First-principles data

According to r2SCAN+rVV10 with HSE06 band edges, Br vacancy in PrOBr (P4/nmm) (in the growth that favours it most) has an energy of defect formation with the Fermi level at the gap centre of -0.72 eV.
According to r2SCAN with HSE06 band edges, C replacing Sb (C_Sb) in half-Heusler NbRuSb has a no. of unpaired electrons for defect charge +1 of 0.00, a no. of unpaired electrons for defect charge 0 of 1 and a no. of unpaired electrons for defect charge -1 of 0.00.
According to r²SCAN, the (111) surface of Mg2Al4Si5O18 (Cccm) (ending in half a plane of O over O, from the bulk band edges) has an ionisation energy of 8.24 eV.
According to r²SCAN, the Ga–V antisite pair in Mn₂VGa intermetallic (#225) (charge: 0) has an energy required to interchange two atoms on nearby lattice sites of 0.18 eV.